HSE06 run on intermetallic NiCu7 (space group P2/m), neutral copper vacancy (site 3 of 5), 32-atom host supercell, Ni-rich regime (remark: doubtful: it includes the strain energy of another functional's geometry) finished: E_form = 1.33 eV